DFT results

Crystal & System & Theory & Remark & Reaction energy (each species adsorbed separately) [eV] \\
\hline
reaction Rh(acac)2* + H* → Rh(acac)* + Hacac* on Al/Rh-terminated RhAl(110) & Hacac: acetylacetone (enol), acac: acetylacetonate & r²SCAN+rVV10//rev-vdW-DF2 & this method puts whole depositions too far uphill & 0.44 \\